Simulation summary

## ZrMo3Hf2Ta2C4N4 (C2/m)
optPBE-vdW results
remark: doubtful: it includes the strain energy of another functional's geometry
energy of mixing from Zr2HfTaC2N2 and Mo2HfTaC2N2 in the C2/m structure: -6.367 meV/atom